Calculated properties

Crystal & System & Theory & Remark & Log10 of the prefactor of the reaction from the adsorbed state in s⁻¹ (250 °C) & Log10 of the rate constant of the reaction from the adsorbed state in s⁻¹ (250 °C) \\
\hline
Si-H-terminated α-cristobalite SiO2(101) (4.9 groups/nm²) & reaction Si-H* + MoOCl4 → Si-(MoOCl4·H)*, surface cell area 1.63 nm², p = 10 Pa & transition-state theory on r²SCAN+rVV10 & this method missed its lab check on sticking probabilities; with estimated vibrations & 12.0 & -0.1 \\
bare Ru(0001) surface & reaction HfCp(NMe2)3 → Hf(C5H5)(NMe2)2* + NMe2* (HfCp(NMe2)3 = (cyclopentadienyl)tris(dimethylamido)hafnium) at a full inhibitor layer of pivalic acid (bound by tBuCOOH → C5H9O2* + ½ H2; 3.8 per nm²), less one molecule per cell,, surface cell area 1.57 nm², p = 10 Pa & transition-state theory on r²SCAN+rVV10 & not checked against measurements; the inhibitors move aside, over an unknown barrier; with estimated vibrations & 8.4 & -7.3 \\